Simulation summary

Within PBEsol on HSE06 geometries, an O vacancy with added H (charge +3; 2.2 Å into the amorphous In3GaZn2O8 from the interface; nearest its centre are H at 0.0 Å, O at 1.0 Å and O at 1.9 Å) in a stack of a-Al2O3/a-In3GaZn2O8 stack (remark: atoms' shifts narrowly missed their lab check; one small model of the interface; includes a wider rearrangement of the stack; atoms move off their sites; the passivant doesn't stay bonded at the defect) is found to have an initial-state O 1s binding energy shift due to the defect, for a single atom 1.0 Å from the defect centre of 2.17 eV, an initial-state O 1s binding energy shift due to the defect, for a single atom 1.9 Å from the defect centre of 0.16 eV, an initial-state contribution to the defect-induced O 1s binding-energy shift ΔEB of an individual atom 2.5 Å from the defect center (algebraically lower of 2 distinct shifts at that distance) of 0.44 eV, a change in O 1s binding energy on introducing the defect (initial-state model, 2-atom average for the higher-valued of 2 kinds of site 2.5 Å from the defect centre) of 1.02 eV, an initial-state Ga 2p binding energy shift due to the defect, for a single atom 2.5 Å from the defect centre of 0.75 eV and an initial-state In 3d binding energy shift due to the defect, for a single atom 2.5 Å from the defect centre of 0.95 eV.

The reaction [C5H7O2]* + Mo(NMe2)4 → NMe2* + [C5H7O2]Mo(NMe2)3* (Mo(NMe2)4 = tetrakis(dimethylamido)molybdenum) at a full inhibitor layer of acetylacetone (enol) (bound by Hacac + OH* → C5H7O2* + H2O; 3.6 per nm²), less one molecule per cell, on a-Al2O3 (7.2 OH/nm²) (1.11 nm² periodic slab model) was studied in r2SCAN+rVV10 (remark: not checked against measurements; a higher saddle may lie on the way; an unconfirmed saddle; one patch of a glass that a learned potential made; the slab has a lower form), where its ETS relative to the separated reactants equals 1.90 eV and its transition-state energy relative to the adsorbed state equals 2.66 eV.

Within PBEsol ΔSCF on r2SCAN+rVV10 geometries, a Cl atom (bonded to Al; one of 3 alike) of intact adsorbed AlCl3 on Si(100)-(2×1), with one NH2 and one H on each dimer, and every NH2 on the same side of the row (coverage 0.85 per nm²) (remark: not checked against measurements) is found to have a ΔEB(Cl 2p3/2) relative to Al-bonded Cl in AlCl3 gas of -3.07 eV.

H_i defect in amorphous In-Ga oxide, cation ratio In:Ga = 2:1 (averaged over sites, EF = CBM, ½H2 reference) was studied in DD-PBE0 (remark: a learned potential made the glass; not checked against measurements; some of its traps are shallow in r2SCAN, and may ionise in a larger cell), where its energy required to form the defect in charge state -1 equals 0.69 eV.

Within RPBE//rev-vdW-DF2, the NH2NH adsorbate on Ir(111) with an existing adlayer of 1.2 C5H4Me per nm² (periodic surface cell of 1.61 square nanometres) (remark: the same calculation in rev-vdW-DF2 missed its lab check on clean surfaces; the clean surface's cell may differ in width) is found to have an E_ads − E_ads(clean surface), positive if weaker of 0.35 eV.

Within HSE06 on r2SCAN geometries, an O atom (bonded to 1 In, 2 Ga and 1 Zn at 1.92 to 2.48 Å) in amorphous In-Ga-Zn-O (In:Ga:Zn = 2:2:1) (no defects, quench #7) (remark: such values missed their lab check; a learned potential made the glass) is found to have a ¹⁷O quadrupolar coupling constant C_Q of -2.48 MHz.

Within ωB97X-D3(BJ), gaseous ReO2F2⁻ (singlet, anion of: difluorodioxorhenium) is found to have a center–ligand internuclear distance R(Re–O) of 1.702 Å, a center–ligand internuclear distance R(Re–F) of 1.939 Å, a F-Re-F bond angle of 78 degrees, a smallest angle between Re–F and Re–O bonds at the same Re atom of 97 degrees, a largest F–Re–O bond angle of 142 degrees and an O-Re-O bond angle of 109 degrees.

F on O's site in amorphous In-Zn oxide (In:Zn = 1:3) (mean over sites) was studied in DD-PBE0 (remark: a learned potential made the glass; not checked against measurements; the sites that gave a value needn't be typical), where its O-vacancy filling reaction energy vs. ½F2 (q_empty = 0, q_filled = +1, EF at CBM, favorable below zero) equals -4.29 eV and its O-vacancy filling reaction energy vs. ½F2 (q_empty = +2, q_filled = +1, EF at CBM, favorable below zero) equals -4.45 eV.

Within HSE06 on r2SCAN geometries, 4H-SiC (space group P6₃mc) in which In replaces 6.25% of the C atoms (3.0×10²¹ cm⁻³) (periodic neutral impurity centers of 3m symmetry, hexagonal site with a first shell of 4 Si, pristine r2SCAN lattice vectors, non-SOC calculation) (remark: not checked against measurements) is found to have a calculated undoped host band gap of 3.137 eV.

An O atom (neighbours Zn at 1.95 Å (which has 4 O), Ga at 1.97 Å (4 O), Zn at 2.00 Å (4 O), Ga at 2.01 Å (4 O); 2.06 Å from the defect) at an O vacancy (charge +2; the missing O was bonded to 1 Ga and 2 Zn; nearest metals Ga at 1.8 Å, Zn at 2.1 Å, Zn at 2.2 Å, Ga at 3.2 Å and Zn at 3.5 Å) in amorphous gallium zinc oxide with an atomic Ga:Zn ratio of 1:1 was studied in HSE06 ΔSCF on r2SCAN geometries (remark: not checked against measurements; a learned potential made the glass; without the cell's charged background, about 0.2 eV higher per unit of positive charge), where its O 1s binding energy relative to the average for oxygen in the defect-free film equals 1.43 eV.

Within r2SCAN+rVV10, Si2Cl6 adsorbed on the fluorinated m-ZrO2(-111) surface with a surface F density of 18.0 nm⁻² (undissociated, 0.75 molecules/nm²) (remark: the surface is metastable, as it has a lower form) is found to have a sum of the net atomic Bader charges over the adsorbate of 0.04 e and a vacuum energy level shift on adsorption of -0.17 eV.

Within r2SCAN with semicore states, a Ga atom (bonded to 5 O at 1.85 to 2.02 Å) in amorphous InGaZnO4 (defect-free, quenched sample 6) (remark: such values missed their lab check; a learned potential made the glass) is found to have a ⁷¹Ga quadrupolar coupling constant C_Q of -8.7 MHz.

Within r2SCAN, the coincidence interface of Pnma NiSi(010) with two sheets of graphene (commensurate 4:21 surface cells, θ = 12.6°, ε(graphene) = 2.4%, 1%) (remark: this method missed its lab check; an idealized interface; a lower structure may exist) is found to have a Wad of 0.09 J m⁻² and an interfacial work of separation, each face keeping its own interfacial atoms of 0.08 J m⁻².

Within r2SCAN with half a core hole, an O atom (neighbours Ga at 1.82 Å (which has 4 O), In at 2.18 Å (6 O), In at 2.21 Å (6 O); 2.76 Å from the defect) at an O vacancy (charge 0; the missing O was bonded to 2 In and 1 Zn; nearest metals In at 1.4 Å, In at 2.1 Å, Zn at 2.2 Å, In at 3.2 Å and Zn at 3.3 Å) in amorphous In-Ga-Zn-O (In:Ga:Zn = 5:1:3) (spectral broadening 1 eV, measured ZnO peak used as the energy calibration standard) (remark: such values missed their lab check; a learned potential made the glass) is found to have an E_onset (O K-edge, σ = 0.25 Mb) of 532.15 eV, a centre of gravity of the oxygen K-edge X-ray absorption spectrum over 528–548 eV of 538.22 eV, an O K-edge XAS peak position (1st of 3 peaks) of 534.4 eV, an O K-edge absorption peak energy (2nd of 3 peaks) of 539.2 eV and a hν at O K-edge XAS peak 3 of 3 of 545.1 eV.

Within r2SCAN, a Ga atom (bonded to 4 O; 3.01 Å from the defect) at interstitial H (charge +1; as a hydroxyl; nearest metals Ga at 2.5 Å, Ga at 2.6 Å, Ga at 2.9 Å, Ga at 3.0 Å and Ga at 3.3 Å) in amorphous Ga2O3 (remark: not checked against measurements; a learned potential made the glass; without the cell's charged background, about 0.2 eV higher per unit of positive charge; with the core hole its sign may differ) is found to have an initial-state contribution to the Ga 1s binding energy shift from the average over Ga atoms in the defect-free film of 0.39 eV and a defect-induced initial-state shift in the Ga 1s binding energy of the same atom of 0.07 eV.

the gas-phase reaction Hf(N(CH3)2)3Cp + Si(NH2)4 → Hf(NHSi(NH2)3)(N(CH3)2)3 + CpH (second reactant: a molecular model of an amino group; surface modeled: silicon nitride) was studied in ωB97X-D3(BJ) (remark: another of the model's groups binds in the highest saddle, which may lie too low), where its ΔS‡(298 K, 1 bar) relative to separated reactants on the singlet surface equals -198.2 J/(mol K) and its ZPE(TS) − ΣZPE(isolated reactants) for the singlet path equals -9.3 kJ mol⁻¹.

A substitutional Fe atom (Fe(Au)) in face-centered cubic gold was studied in r2SCAN (remark: a doubtful electronic state), where its m_loc (solute) equals 3.3 μB and its total magnetization change on defect formation equals 3.2 μB.

Pd(i) diffusion in wurtzite gallium(III) nitride (P6_3mc) (path: the lowest for long-range travel within one plane, charge +2) was studied in PBEsol (remark: a change of spin could lower the barrier; a rival form or path lies close; the supercell may bias an open shell's anisotropy; not checked against measurements), where its lowest principal value of the migration dipole tensor, P_saddle − ⟨P_ground⟩ with the ground state averaged over its orientations (positive when it dilates the lattice) equals 0.4 eV, its intermediate principal component of the activation elastic dipole, saddle point minus orientation-averaged ground state (positive if it expands the crystal) equals 3.2 eV and its largest eigenvalue of ΔPij = Pij(saddle) − ⟨Pij(ground state)⟩ averaged over orientations (positive for lattice expansion) equals 7.4 eV.

Within r2SCAN+rVV10, the reaction P-O + HF → P-F + H-O of one molecule with one P-O bond in phosphosilicate glass with one P to eight Si (modelled as Si32P4O74) (at one 1.56 Å bond picked as typical, with the attacked P bonded to 4 O, and the leaving O to 1 P and 1 Si at an angle of 143° to the bond) (remark: the glass is a bond-switching model) is found to have a zero-point shift in the energy of the molecular precursor state at the bond (free gas and empty glass as reference) of 0.07 eV and a ΔE_ZPE for the reaction (starting from the free gas and the empty glass) of 0.11 eV.

gaseous SiMe3(nBu) (name: butyltrimethylsilane) was studied in ωB97M-V//ωB97X-D3(BJ), where its C 2p component of the MO emptied upon vertical ionization equals 72 %, its Si 3p component of the MO emptied upon vertical ionization equals 14 %, its H 1s component of the MO emptied upon vertical ionization equals 10 % and its RMS radius of the orbital vacated by vertical ionization equals 2.1 Å.

6.25 cat% Sr-doped polar orthorhombic ZrO2 (Pca21) with charge-compensating vacancies on 3.12% of the oxygen sites and dopants sequentially filling neighboring cation layers perpendicular to the c axis (shift-across path via Pbcm (O crosses the cation planes), homogeneous reversal, Zr30Sr2O62 cell, zero stress) was studied in LDA (remark: the same calculation in r2SCAN+rVV10 missed its lab check; real films switch at far lower fields), where its intrinsic switching field from the maximum slope of the energy path, forward equals 16.4 MV/cm and its homogeneous-switching coercive field from the path's steepest slope, backward equals 16.5 MV/cm.

gaseous SiBr3 (name: tribromosilyl radical) was studied in ωB97M-V//ωB97X-D3(BJ), where its contribution of bromine 4p atomic orbitals to the molecular orbital holding the excess electron in the relaxed anion equals 44 %, its contribution of silicon 3s atomic orbitals to the molecular orbital holding the excess electron in the relaxed anion equals 28 %, its contribution of silicon 3p atomic orbitals to the molecular orbital holding the excess electron in the relaxed anion equals 26 % and its excess-electron orbital RMS radius (optimised anion) equals 2.2 Å.

Within HSE06, an O–vacancy defect pair (O(N)–V(Si)) in sinoite (disilicon dinitride oxide) (charge 0, spin 1/2, about C1 symmetry, nucleus: N with 1 N at 1.39 Å and 2 Si at 1.85 to 1.93 Å, with the most spin) is found to have a smallest-magnitude principal value of the ¹⁴N hyperfine tensor of -1.36 MHz, a nitrogen-14 hyperfine interaction tensor eigenvalue with the middle absolute value of -2.49 MHz, a principal ¹⁴N hyperfine coupling constant of largest magnitude of 85.5 MHz and a core-polarization contribution to the ¹⁴N isotropic hyperfine coupling constant of -29.2 MHz.

Within LDA, tetragonal (P42/nmc) Hf0.75Zr0.25O2:Sr with Sr at a cation-site fraction of 3.12% and compensating V_O at an O-site fraction of 1.56% (fully relaxed, single Hf23Zr8SrO63 SQS) (remark: not checked against measurements; the tetragonal cell is distorted, and is tetragonal only on average) is found to have a minimum pseudocubic lattice parameter of 5.047 Å, a second-longest pseudocubic lattice parameter of 5.055 Å and a largest pseudocubic lattice parameter of 5.078 Å.

the fourth transition state in the aqueous cleavage of the Si-N bond of Si(NH2)3-NHSiH3 (a cluster model of silicon nitride) by HF (3 further explicit waters, etchant at 1 mol/L, associative path; at this point: Si-N breaks) was studied in ωB97M-V/SMD//B3LYP-D4, where its Wiberg bond order between the central Si and the leaving N equals 0.17, its IAO atomic charge at the Si centre equals 1.82 e and its q_IAO(leaving N) equals -1.00 e.

gaseous CF3OH (name: trifluoromethanol) was studied in ωB97M-V//ωB97X-D3(BJ) (remark: not checked against measurements), where its EA_ad (anion is a loosely bound fragment complex) equals 0.60 eV and its VDE of the anionic complex of weakly interacting fragments equals 2.98 eV.

the bcc W(110) / C11b WSi2(110) junction (listed bottom to top, common cell with 10:4 surface unit cells, peak strain 0.5%, successive crystals' close-packed directions rotated 5°) was studied in r2SCAN + Landauer transport (remark: this method missed its lab check on sharp joins of pure metals; an idealized interface; sensitive to the cell, as the crystal has few channels), where its RA equals 10.4 fΩ m², its electron reflection coefficient R (mean), bottom W side incidence equals 91.6 %, its mean interface reflection probability for electrons from the upper WSi2 equals 48.7 % and its Landauer conductance divided by cross-sectional area equals 0.06760 ×10¹⁵ S/m².

a rearranged form of amorphous SiO2 with OH, after adsorbing 2.8 HCl per nm² (1.45 nm² cell) was studied in r2SCAN+rVV10 (remark: a rebuilt layer, which a real surface needn't reach; one patch of a glass that a learned potential made), where its average Bader charge, before surface modification, on surface Si atoms that receive 1 added Cl equals 3.35 e, its mean net atomic charge (Bader) after modification, surface Si with 1 added Cl neighbors equals 3.29 e, its average backbond length to O before the modification for surface Si bound to 1 of the added Cl (intact backbonds only) equals 1.633 Å and its average length of the unbroken Si–O back bonds after surface modification, for surface Si atoms with 1 added Cl attached equals 1.621 Å.

the dissociation of SiF3I* into SiF2I* and F* on Si-terminated hexagonal MoSi2(10-11) was studied in r2SCAN+rVV10//rev-vdW-DF2 (remark: not checked against measurements), where its reaction energy with each species adsorbed separately equals -0.64 eV.

Within HSE06 ΔSCF on r2SCAN geometries, Cl on As's site in zinc-blende GaAs (F-43m) (charge +2, atom: Ga with 3 As at 2.41 Å and 1 Cl at 2.77 Å, 2.8 Å from the defect) (remark: such values missed their lab check, which had only other elements; one k-point can split like atoms by about 0.3 eV) is found to have a Ga 2p core-electron binding energy shift (ΔCEBE) relative to the pristine lattice of 1.06 eV.

A surface Ni atom (bonded to 4 Si, and to Cl of the adsorbate; 0.2 Å above the adsorbate-free surface's top heavy atom) beside reacted SiMeCl3 (split into CH3Cl2Si (on Ni and Si) and Cl (on Si)) on bare Pnma-NiSi(010) (shortest cell edge along b) (surface coverage 0.89 nm⁻²) was studied in PBEsol ΔSCF on r2SCAN+rVV10 geometries (remark: its lab check passed, but had no case like this; the thin slab distorts; the surface is metastable, as it has a lower form; its calibration, in a metal, may not carry over; other products may be lower), where its Fermi-referenced Ni 2p3/2 XPS binding energy calibrated to a single measured peak equals 852.81 eV.

Within r2SCAN+rVV10, a single Cu adatom on free-standing monolayer h-BN with an H-terminated six-atom ring vacancy (6 rim atoms, one H each) (at the saddle point for penetration through the sheet) is found to have an absolute out-of-plane displacement from the sheet mid-plane of 0.24 Å, a QB(Cu) of 0.11 e, a Hirshfeld atomic spin moment, Cu of 0.46 μB, a total magnetisation of 1 μB, a shortest Cu-H distance of 1.88 Å and a structural deformation energy of the sheet of 0.24 eV.